Computed values

HSE gives MgTe in F-43m (+2% uniaxial strain along [001], other dimensions held) a calculated bandgap of 3.13 eV. In the lab, unstrained MgTe (zincblende, F-43m) shows a band gap of 3.4 eV (direct, low temperature).

HSE gives L12 TiIr$_{3}$ (ε$_{biax}$ = +2% in the (001) plane) a DOS within ~0.2 eV of E$_{F}$ of 0.511 states/eV per atom, a Fermi-surface average of v$_{F}$ of 5.550 10⁵ m/s, a strain energy per atom of 18.56 meV atom⁻¹ and a ⟨σ$_{∥}$⟩ (tension positive) of 10.37 GPa.

r²SCAN predicts that monoclinic Y$_{3}$LuCo$_{4}$ in No. 8 (at a pressure of 7.5 GPa) has a DOS within ~0.2 eV of E$_{F}$ of 0.789 states/eV per atom.

LAK predicts that tetragonal CdSnS$_{2}$ in No. 123 (cell parameters taken from CdPbS$_{2}$) has a calculated bandgap of 0.00 eV.

r²SCAN predicts that tetragonal TaW$_{2}$Ti$_{2}$ in No. 139 has a calculated density of 12.85 g/cm³, an average nearest-neighbor distance of 2.723 Å, a cell parameter a of 3.224 Å, a unit-cell parameter c of 16.02 Å and a Ti-site bond length averaged over the 8 nearest neighbours of 2.818 Å.

PBEsol+D3(BJ) predicts that monoclinic ordered Cs$_{0.25}$Rb$_{0.25}$Li$_{0.5}$Br$_{0.25}$Cl$_{0.75}$ in No. 8 has an E$_{f}$ of -2.24 eV per atom.

r²SCAN gives tetragonal K$_{2}$GeF$_{2}$Cl$_{4}$ in No. 139 a calculated density of 2.624 g/cm³, an average nearest-neighbor distance of 2.354 Å, a cell parameter a of 6.875 Å, a unit-cell parameter c of 8.852 Å and a K-site bond length averaged over the 12 nearest neighbours of 3.347 Å.

GGA-PBEsol gives tetragonal Ti$_{3}$In in No. 123 an in-plane ρ$_{0}$ × λ (⊥ c) of 10.44 10⁻¹⁶ Ω m² and a ρ$_{0λ}$ along c of 17.43 10⁻¹⁶ Ω m².